DFT results

When olivine-type Mg<sub>2</sub>SiS<sub>4</sub> is calculated with DFT-r2SCAN, the volume is 20.0 Å³ per atom.